Simulation summary

bixbyite indium oxide, substitutional Ru on the In site (RuIn), charge +1, spin 1, on the In site with 6 O at a mean 2.18 Å, about Ci symmetry, nucleus: In with 6 O at 2.13 to 2.25 Å, 3.35 Å from the atom with the most spin, mean of 2 alike / DD-PBE0 on HSE06 geometries / quadrupole coupling eQVzz/h of ¹¹⁵In: 139 MHz / net spin on the atom (in its Voronoi cell): 0.000 electrons